First-principles data

Crystal, Symmetry, Case, Theory, Result
AuCuInSn3, P3m1, "As substituting for Sn (site 4 of 6), 1 in 18", DFT-PBEsol, density of states within about 0.4 eV of the Fermi energy 0.399 states/eV per atom
MgCoB, #129, -, DFT-r2SCAN, density of states within about 0.2 eV of the Fermi energy 0.210 states/eV per atom